Simulation summary

crystal & space group & method & formation enthalpy [eV per atom] \\
\hline
Ca4AuN2 & Cmcm, no. 63 & r2SCAN & -0.84 \\